- R-3m LiCoO2(0001) on top of I4/mmm RbAgO(101): r2SCAN+rVV10 with HSE06 band edges ΔEv (LiCoO2 relative to RbAgO) 0.27 eV, ΔEc (LiCoO2 relative to RbAgO) 1.65 eV
- P4bm Ba2TiSi2O8(110) on top of Pmc21 AlGaN2(010) [wurtzite (10-10)]: r2SCAN+rVV10 with HSE06 band edges ΔEv (Ba2TiSi2O8 relative to AlGaN2) -1.29 eV, ΔEc (Ba2TiSi2O8 relative to AlGaN2) 0.18 eV
- I-42d CdSnP2(110) on top of F-43m CuI(110): r2SCAN+rVV10 (remark: not checked against measurements) ΔEv (CdSnP2 relative to CuI) -0.64 eV, ΔEc (CdSnP2 relative to CuI) -1.34 eV
- Pm-3m RbCaF3(100) on top of Fm-3m LiCl(100): r2SCAN+rVV10 with HSE06 band edges ΔEv (RbCaF3 relative to LiCl) -2.83 eV, ΔEc (RbCaF3 relative to LiCl) -2.00 eV
- Fm-3m LaP(100) on top of Ima2 Ba2In2O5(100): r2SCAN+rVV10 with HSE06 band edges ΔEv (LaP relative to Ba2In2O5) -0.10 eV, ΔEc (LaP relative to Ba2In2O5) -2.20 eV
- Pmc21 AlGaN2(010) [wurtzite (10-10)] on top of R3m InSe(0001): r2SCAN+rVV10 with HSE06 band edges ΔEv (AlGaN2 relative to InSe) -0.89 eV, ΔEc (AlGaN2 relative to InSe) 2.38 eV
- Fm-3m MgSe(100) on Pnma PbBr2(001): r2SCAN+rVV10 with HSE06 band edges ΔEv (MgSe relative to PbBr2) 1.51 eV
- P41212 MgAs4(100) on P31c Si3N4(10-10): r2SCAN+rVV10 with HSE06 band edges ΔEv (MgAs4 relative to Si3N4) 0.62 eV, ΔEc (MgAs4 relative to Si3N4) -4.12 eV
- F-43m ScNiBi(110) on P21/c As2Se3(010): r2SCAN+rVV10 with HSE06 band edges ΔEv (ScNiBi relative to As2Se3) 1.26 eV, ΔEc (ScNiBi relative to As2Se3) -0.50 eV
- Cmcm Sr2Ta2O7(010) on top of R-3m NaTlO2(10-14): r2SCAN+rVV10 with HSE06 band edges ΔEv (Sr2Ta2O7 relative to NaTlO2) -0.97 eV, ΔEc (Sr2Ta2O7 relative to NaTlO2) 1.56 eV
- Pnma CaZrO3(001) on F-43m CdS(110): r2SCAN+rVV10 with HSE06 band edges ΔEv (CaZrO3 relative to CdS) -1.35 eV, ΔEc (CaZrO3 relative to CdS) 2.17 eV
- R-3m Ba3P2O8(0001) on top of R-3c Ga2O3(01-12): r2SCAN+rVV10 with HSE06 band edges ΔEv (Ba3P2O8 relative to Ga2O3) 0.52 eV, ΔEc (Ba3P2O8 relative to Ga2O3) 2.94 eV
- C2/c Li3TaO4(001) on top of P4/nmm SmSF(001): r2SCAN+rVV10 with HSE06 band edges (remark: 4f levels left out) ΔEv (Li3TaO4 relative to SmSF) -1.65 eV, ΔEc (Li3TaO4 relative to SmSF) 2.47 eV
- Pna21 MgGeN2(010) on top of Cm AlGa3N4(010) [wurtzite (11-20)]: r2SCAN+rVV10 with HSE06 band edges ΔEv (MgGeN2 relative to AlGa3N4) -0.49 eV, ΔEc (MgGeN2 relative to AlGa3N4) -0.05 eV
- Cmc21 SrBi2Ta2O9(100) on top of P-4m2 AlInP2(001) [zincblende (100)]: r2SCAN+rVV10 with HSE06 band edges ΔEv (SrBi2Ta2O9 relative to AlInP2) -2.25 eV, ΔEc (SrBi2Ta2O9 relative to AlInP2) -0.70 eV
- F-43m BeTe(100) on top of F-43m GaAs(100), fit 2: r2SCAN+rVV10 with HSE06 band edges ΔEv (BeTe relative to GaAs) -0.01 eV
- F-43m ZnTe(100) on top of I-42d CdSnP2(100), fit 3: r2SCAN+rVV10 with dielectric-dependent hybrid r2SCAN band edges (remark: not checked against measurements) ΔEv (ZnTe relative to CdSnP2) 0.39 eV, ΔEc (ZnTe relative to CdSnP2) 1.40 eV
- I4/mmm Ca4Sb2O(001) on top of C2/c Y2MoO6(100): r2SCAN+rVV10 with HSE06 band edges ΔEv (Ca4Sb2O relative to Y2MoO6) 2.57 eV, ΔEc (Ca4Sb2O relative to Y2MoO6) 0.61 eV
- P-3m1 La2O3(0001) on top of F-43m ZnS(111)A: r2SCAN+rVV10 with HSE06 band edges ΔEv (La2O3 relative to ZnS) -1.32 eV, ΔEc (La2O3 relative to ZnS) 0.55 eV
- Fm-3m CeO2(110) on top of Cc Cu2SnS3(010): r2SCAN+rVV10 with HSE06 band edges ΔEv (CeO2 relative to Cu2SnS3) -2.25 eV, ΔEc (CeO2 relative to Cu2SnS3) 0.62 eV
- P63/mmc WS2(0001) on top of R-3m RbDyS2(0001): r2SCAN+rVV10 with HSE06 band edges (remark: 4f levels left out) ΔEv (WS2 relative to RbDyS2) -0.65 eV, ΔEc (WS2 relative to RbDyS2) -2.28 eV
- P63/mmc InGaO3(0001) on top of R-3 ZnSnF6(01-12): r2SCAN+rVV10 with HSE06 band edges ΔEv (InGaO3 relative to ZnSnF6) 2.17 eV, ΔEc (InGaO3 relative to ZnSnF6) -0.86 eV
- Fm-3m CrN(100) on top of P42/mnm GeO2(110): r2SCAN+rVV10 with HSE06 band edges ΔEv (CrN relative to GeO2) 3.11 eV, ΔEc (CrN relative to GeO2) 0.98 eV
- I-42d AgGaS2(101) on I-42d MgSiAs2(101), fit 2: r2SCAN+rVV10 with dielectric-dependent hybrid r2SCAN band edges (remark: this method missed its lab check) ΔEv (AgGaS2 relative to MgSiAs2) -0.43 eV, ΔEc (AgGaS2 relative to MgSiAs2) 0.25 eV